## WS2, sheet, -1% biaxial strain in its plane
Stillinger-Weber (force field) results
energy difference ΔE with respect to the unstrained lattice: 2.812 meV per atom
mean in-plane 2D stress (positive = tensile): -1.633 N/m

## α-TiO, under biaxial strain of +2% in the (001) plane, other dimensions fixed
PBEsol results
energy difference ΔE with respect to the unstrained lattice: 12.95 meV per atom
direction-averaged in-plane stress σ$_{ip}$ (positive for tension): 9.509 GPa

## AgIn in Pm, +1.6% biaxial strain in the (001) plane
SevenNet-l3i5 (machine-learned potential) results
energy difference ΔE with respect to the unstrained lattice: 1.003 meV per atom
direction-averaged in-plane stress σ$_{ip}$ (positive for tension): 0.455 GPa

## anti-CdCl2-type Cs$_2$O, (0001)-plane biaxial strain: -1.2%
MACE-MPA-0 (machine-learned potential) results
energy difference ΔE with respect to the unstrained lattice: 0.423 meV per atom
direction-averaged in-plane stress σ$_{ip}$ (positive for tension): -0.342 GPa

## beta-Si$_3$N$_4$ in P6$_3$/m, (0001)-plane biaxial strain: +1.5%
PET-MAD-S 1.6 (machine-learned potential) results
energy difference ΔE with respect to the unstrained lattice: 7.771 meV per atom
direction-averaged in-plane stress σ$_{ip}$ (positive for tension): 7.908 GPa

## hexagonal close-packed Pd, (10$\bar{1}$0)-plane biaxial strain: +1%
PET-OMAD-S (machine-learned potential) results
energy difference ΔE with respect to the unstrained lattice: 1.578 meV per atom
direction-averaged in-plane stress σ$_{ip}$ (positive for tension): 1.830 GPa

## β-HfMo2O8 in C2/c, +2% biaxial strain in the (001) plane
PBEsol results
energy difference ΔE with respect to the unstrained lattice: 5.597 meV per atom
direction-averaged in-plane stress σ$_{ip}$ (positive for tension): 3.686 GPa

## LiSbTe$_2$ in P$\bar{3}$m1, uniaxially strained by -3% along [0001], zero transverse strain
r2SCAN results
energy difference ΔE with respect to the unstrained lattice: 3.881 meV per atom
uniaxial normal stress (compression negative): -1.607 GPa

## FeNiB2 in Amm2, +1% biaxial strain in the (001) plane
PET-OMat-S (machine-learned potential) results
energy difference ΔE with respect to the unstrained lattice: 2.086 meV per atom
direction-averaged in-plane stress σ$_{ip}$ (positive for tension): 4.117 GPa

## GeBi$_2$Sb$_2$Te$_7$ in P$\bar{3}$m1, (0001)-plane biaxial strain: +2%
LDA results
energy difference ΔE with respect to the unstrained lattice: 5.824 meV per atom
direction-averaged in-plane stress σ$_{ip}$ (positive for tension): 1.467 GPa

## CuPt-ordered GaAlAs2 in R3m, +3% uniaxial strain along [0001]
PBE results
energy difference ΔE with respect to the unstrained lattice: 7.771 meV per atom
uniaxial normal stress (compression negative): 3.488 GPa

## Ni$_5$Fe$_2$Mn in C222, under biaxial strain of +3% in the (001) plane, other dimensions fixed
MEAM (force field) results
energy difference ΔE with respect to the unstrained lattice: 23.67 meV per atom
direction-averaged in-plane stress σ$_{ip}$ (positive for tension): 10.27 GPa

## HfSiC2 in R3m, +1.12% shear strain between [11-20] and [1-100]
LDA results
energy difference ΔE with respect to the unstrained lattice: 0.503 meV per atom
stress in shear: 1.130 GPa

## Si$_2$CGe in Cm, (010)-plane biaxial strain: -2%
CHGNet 0.3.0 (machine-learned potential) results
remark: doubtful: it relaxed to a cell whose proportions differ from the given one's by over 8%
energy difference ΔE with respect to the unstrained lattice: 8.080 meV per atom
direction-averaged in-plane stress σ$_{ip}$ (positive for tension): -4.243 GPa

## In$_2$SrP$_2$ in P6$_3$/mmc, uniaxially strained by +3% along [0001], zero transverse strain
MACE-MPA-0 (machine-learned potential) results
energy difference ΔE with respect to the unstrained lattice: 6.972 meV per atom
uniaxial normal stress (compression negative): 2.732 GPa

## Co$_7$Hf$_4$Ge$_6$ in Im$\bar{3}$m, under +1.5% shear between [110] and [001]
SevenNet-l3i5 (machine-learned potential) results
energy difference ΔE with respect to the unstrained lattice: 0.574 meV per atom
stress in shear: 0.864 GPa

## PtZrS$_4$ in P2/m, (100)-plane biaxial strain: -3%
PBE+D3(BJ) results
energy difference ΔE with respect to the unstrained lattice: 17.39 meV per atom
direction-averaged in-plane stress σ$_{ip}$ (positive for tension): -4.705 GPa

## YCl, free-standing 2D crystal, in-plane ε$_{xx}$ = ε$_{yy}$ = +1.2%
PET-OMat-S (machine-learned potential) results
energy difference ΔE with respect to the unstrained lattice: 2.033 meV per atom
mean in-plane 2D stress (positive = tensile): 0.880 N/m

## orthorhombic Cu$_3$Ba$_2$YO$_7$, (001)-plane biaxial strain: +0.5%
PET-MAD-S 1.6 (machine-learned potential) results
energy difference ΔE with respect to the unstrained lattice: 0.664 meV per atom
direction-averaged in-plane stress σ$_{ip}$ (positive for tension): 1.597 GPa

## ordered Hg$_{0.5}$Zn$_{0.5}$Te in R3m, under +1.5% shear between [1$\bar{1}$00] and [0001]
PBEsol results
energy difference ΔE with respect to the unstrained lattice: 0.345 meV per atom
stress in shear: 0.237 GPa

## Al$_2$Cu$_2$Co in R3m, under biaxial strain of +2% in the (0001) plane, other dimensions fixed
PET-OMat-S (machine-learned potential) results
energy difference ΔE with respect to the unstrained lattice: 8.428 meV per atom
direction-averaged in-plane stress σ$_{ip}$ (positive for tension): 4.829 GPa

## Al2PAs in R3m, +3% biaxial strain in the (0001) plane
PBEsol results
energy difference ΔE with respect to the unstrained lattice: 19.67 meV per atom
direction-averaged in-plane stress σ$_{ip}$ (positive for tension): 4.702 GPa

## MoNbN$_2$ in Pmm2, (001)-plane biaxial strain: -2.4%
PET-OMat-S (machine-learned potential) results
energy difference ΔE with respect to the unstrained lattice: 28.10 meV per atom
direction-averaged in-plane stress σ$_{ip}$ (positive for tension): -18.13 GPa

## clinoenstatite (MgSiO$_3$) in P2$_1$/c, under +1.12% shear between [010] and [001]
rigid-ion Morse (force field) results
energy difference ΔE with respect to the unstrained lattice: 0.289 meV per atom
stress in shear: 0.768 GPa